Calculated properties

Fr3(TeO3)At [P3] | r2SCANh | E_f -1.51 eV per atom
Fe6RhGaN2 [R-3m] | r²SCAN | E_f -0.08 eV per atom